{"formula": "Cs15LiPd8I16Cl32", "sg": "C2", "case": "(11-1) surface", "xc": "r2SCAN meta-GGA", "E_surf [J/m^2]": 0.12}
{"formula": "actinium nickel arsenide (AcNi2As2)", "sg": "Pnma", "case": "(201) slab, nonmagnetic calculation", "xc": "r2SCAN meta-GGA", "E_surf [J/m^2]": 1.06}